| crystal | system | theory | remark | result |
|---|---|---|---|---|
| (CH3)3CNH2* → CH3C(CH2)(CH3)NH2* + H* on Ru(0001) | - | r2SCAN+rVV10//rev-vdW-DF2 | the same calculation in rev-vdW-DF2 missed its lab check | activation barrier from the adsorbed reactant 0.56 eV; energy of the transition state relative to the gas-phase reactant -1.09 eV |
| reaction Mo(CH2CHCH2)Cp(CO)2* → Mo(CH2CHCH2)Cp(CO)* + CO* on Mo(110) precovered with 2.9 CH2CHCH2 per nm² | slab cell with a surface area of 1.75 nm² | RPBE//rev-vdW-DF2 | the layer rearranges into a higher form than its reference, and a lower one may exist; an adsorbed state may be short-lived; the search may have missed a lower arrangement of the layer; only an estimate, as no saddle converged; the reactant is unbound in this method, so this means little | activation barrier from the adsorbed reactant 0.49 eV |